Formula & Space group & Case & Functional & Remark & Result \\
\hline
V$_{4}$CrMn$_{3}$ & P4/mmm & - & optB88-vdW & doubtful: the average over energy may be far from the value at the Fermi level itself, and can even change the other way & DOS within ~0.4 eV of E$_{F}$ 0.610 states/eV per atom \\
KCaAs & P4/nmm & neutral As vacancy, 24-atom cell, from the pure elements & AM05 & doubtful: it includes the strain energy of another functional's geometry & ΔE$_{f}$ 3.96 eV \\